Calculated properties

Task: estimate the r²SCAN shifted to the HSE06 gap result for EuGd2BeO5 (space group P2_1/c).
Answer: refractive index at 589 nm for light polarized along b 2.16, n_c(589 nm) 2.16 and refractive index n along [100] at λ = 589 nm 2.23